Computed values

Q: What does r²SCAN+rVV10 give for a gain peak (mostly the antisymmetric O-C stretch of CH bonded to two O) in the infrared difference spectrum (after less before, reacting groups only, field normal to the surface, 20 cm-1 line width) of the step O-Ru(C5H5)* + HCOOH → O-Ru(O2CH)* + CpH (earlier: RuCp2 binds at O-H and loses Cp as CpH) on α-cristobalite SiO2(101) with 4.9 single silanols per nm² (1.6 nm² cell) (remark: such values missed their lab check in r2SCAN+rVV10; the product may have lower forms)?
A: The harmonic wavenumber is 1540 1/cm.